Calculated properties

ωB97X-D3(BJ) gives gaseous Ti(OMe)4(AsH3) (name: (arsine)tetramethoxotitanium) a Hirshfeld partial charge on titanium of 0.62 e, a Hirshfeld charge on each methoxy ligand of -0.16 e and a Hirshfeld charge of the arsane ligand of 0.05 e.